Simulation summary

r²SCAN gives Co1 Ni5 [P4/mmm] (biaxially strained by +0.5% in the (001) plane) a magnetic moment of 0.92 μB per atom.

SCAN predicts that MnFeCo3Ni3 [P4mm] has a magnetic moment of 1.68 μB per atom.

GGA-PBEsol predicts that Co1 Fe5 Ni3 Pt1 [P4mm] has a magnetic moment of 1.69 μB per atom.

DFT-LDA predicts that PtPd3Ni4 [I4/mmm] has a magnetic moment of 0.46 μB per atom.